- BaHfV2O8 (space group P-3m1, trigonal): r2SCAN meta-GGA conduction-band effective mass 1.21 mₑ
- Cd2CuInS4 (space group I-42m, tetragonal): HLE16 conduction-band effective mass 0.25 mₑ
- Cs2Na2HgAs2 (space group R-3m, rhombohedral): DFT-LDA conduction-band effective mass 0.27 mₑ
- LaPtSb (space group F-43m, cubic): mBJ (remark: doubtful: the gap is so narrow that the bands may be inverted) conduction-band effective mass 0.03 mₑ
- BaRaSe2 (space group P4/mmm, tetragonal), 1/1 superlattice: GAM (remark: doubtful) conduction-band effective mass 0.46 mₑ
- Sr4P2ClBr (space group P2/m, monoclinic): GAM conduction-band effective mass 0.31 mₑ
- CsRbH2I4 (space group I422, tetragonal): PBEsol+D3 conduction-band effective mass 0.75 mₑ
- AgCaCoH6 (space group F-43m, cubic): LAK conduction-band effective mass 0.84 mₑ
- Sr2CdPbS4 (space group P2/m, monoclinic): DFT (PBEsol) conduction-band effective mass 0.26 mₑ
- GdSbO4 (space group P2/c, monoclinic): DFT (PBEsol) conduction-band effective mass 0.40 mₑ
- K2TeI6 (potassium hexaiodotellurate) (space group Fm-3m, cubic): AM05 conduction-band effective mass 0.25 mₑ
- CsKPdI2Cl2 (space group P2/m, monoclinic): r2SCAN meta-GGA (remark: doubtful) conduction-band effective mass 0.58 mₑ
- Sr2AlAsO6 (space group Fm-3m, cubic): HSE06 hybrid DFT conduction-band effective mass 0.31 mₑ
- Mg2Zn2CdO5 (space group Cm, monoclinic): HSE06 hybrid DFT conduction-band effective mass 0.30 mₑ
- Cs3RbAu2Sb2 (space group Pm, monoclinic): vdW-DF-cx (remark: doubtful) conduction-band effective mass 0.58 mₑ
- Ba4P2FBr (space group P2/m): rev-vdW-DF2 (remark: doubtful) conduction-band effective mass 0.48 mₑ
- Rb2HfBr6 (space group I4/m, tetragonal): TASK (remark: doubtful) conduction-band effective mass 1.81 mₑ
- Na2InAlSe3S (space group P1): r2SCAN+SOC conduction-band effective mass 0.28 mₑ
- Cd5OS4 (space group I-4m2): r2SCAN meta-GGA conduction-band effective mass 0.14 mₑ
- K3ClI2 (space group P-3m1, trigonal): r2SCAN meta-GGA conduction-band effective mass 0.38 mₑ
- BaMgC2O6 (space group R-3, rhombohedral): r2SCAN+D4 conduction-band effective mass 0.94 mₑ
- CdBe3Te4 (space group Pmm2, orthorhombic): v2-sregTM (remark: doubtful) conduction-band effective mass 0.47 mₑ
- Tl2Ga2S3Se (space group Cm, monoclinic): r2SCAN+rVV10 conduction-band effective mass 0.67 mₑ
- ordered AlP0.75As0.25 (space group I-42m, tetragonal): DFT (PBEsol) conduction-band effective mass 0.30 mₑ
- BiSbOS2 (space group P4/nmm, tetragonal): rVV10 conduction-band effective mass 0.12 mₑ
- RbNaLi2S2 (space group P4mm): optB88-vdW conduction-band effective mass 0.35 mₑ
- SbAlO2S (space group P4mm, tetragonal): DFT (PBEsol) conduction-band effective mass 0.39 mₑ
- ordered MgSe0.6Te0.4 (space group Imm2, orthorhombic): mBJ conduction-band effective mass 0.25 mₑ
- Ga5AlPAs5 (space group P3m1, trigonal): HSE06 hybrid DFT conduction-band effective mass 0.15 mₑ
- Na4Be4As3P (space group I4mm, tetragonal): r2SCAN-L conduction-band effective mass 0.51 mₑ
- Ag2CuAsS4 (space group I-42m): HISS conduction-band effective mass 0.24 mₑ
- Na2Ca2AsP (space group P-4m2): r2SCAN+D3(BJ) (remark: doubtful) conduction-band effective mass 0.64 mₑ